Calculated properties

- orthorhombic HfTa$_2$C$_2$ (space group #71), (010) surface: PBEsol specific surface energy 2.45 J/m²
- cubic KTaO$_3$ (space group #221): DD-RSH-CAM with spin-orbit coupling computed DD-RSH-CAM E$_g$(min. direct) − E$_g$(fundamental) 0.62 eV